At the DFT (LDA) level, PdNi₂W₃Ti₆ (space group Immm) (remark: doubtful: it includes the strain energy of another functional's geometry) shows an E_mix (ref. Ti₂WNi and Ti₂WPd, both Fm3̄m) of 2.216 meV per atom.